[HSE06] Na₂PdF₃Br (Amm2, no. 38): calculated energy gap = 1.61 eV
[HISS] CuPbSeTe (Amm2): calculated energy gap = 0.00 eV
[r2SCAN] Sr2MnPbTe4 (P2/m) (remark: doubtful): hole effective mass (harmonic mean over directions) = 0.406 mₑ
[PBEsol] zinc silicon nitride (R3̄m, no. 166), uniaxial [0001] strain of +0.8% (remark: without LO-TO splitting): maximum zone-center phonon frequency (no LO-TO splitting) = 717 cm-1
[LDA] Cu₂InAlS₄ (copper indium aluminum sulfide) (I4̄, no. 82): volume per atom = 18.9 Å³/atom
[PBEsol] ScGaAl₃N₅ (scandium gallium aluminum nitride) (Imm2, no. 44): volume per atom = 11.4 Å³/atom
[TASK] Mg₂PbSnSe₄ (magnesium lead tin selenide) (P2/m, no. 10), lattice fixed to that of Mg₂PbSnS₄: calculated min. direct gap = 1.048 eV
[HSE06] Al₆P₂AsSb₃ (P3m1, no. 156): electron effective mass m* = 0.24 mₑ
[PBEsol] CaPtAl (P4/nmm): resistivity ρ at 300 K = 13.9 micro-ohm cm
[PBEsol] BaSbBiO₆ (P312, no. 149) (remark: doubtful): hole effective mass (harmonic mean over directions) = 4.409 mₑ
[r2SCAN] Cu₃GeS₄ (I4̄2m, no. 121): resistivity ρ at 300 K = 31.6 micro-ohm cm
[LDA] Be5STe4 (R3m), -1% biaxial strain in the (10-10) plane: calculated energy gap = 1.47 eV